Computed values

Compound  Space group  Theory  Remark  Electron effective mass [m_e]
Ta$_{2}$YLuO$_{8}$  P2, no. 3  N12  -  1.99
Zn$_{4}$Cd$_{2}$S$_{3}$Se$_{3}$  P3m1, no. 156  DFT-LDA  -  0.10
AlSiSe  R-3m  OFR2  -  0.72
Au$_{2}$Cs$_{4}$SbAs  Amm2, no. 38  DFT-LDA  -  0.35
BAl$_{3}$P$_{3}$As  Pmm2, no. 25  TASK  -  0.39
AsVO4  I41/amd  r2SCAN meta-GGA  -  0.74
TiMg$_{2}$GeO$_{6}$  C2/m, no. 12  r2SCAN meta-GGA  doubtful  1.29
In$_{2}$MgGeN$_{4}$  I$\bar{4}$, no. 82  DFT (PBEsol)  -  0.11
Cd$_{2}$Pb$_{2}$S$_{3}$Te  Cm, no. 8  DFT (PBEsol)  -  0.26
LiNaAg2I4  I-42m  optB88-vdW  -  0.26
InAl2B2N5  Imm2  r2SCAN meta-GGA  doubtful  0.46
SrYAgSe3  Cmcm  r2SCAN meta-GGA  -  0.70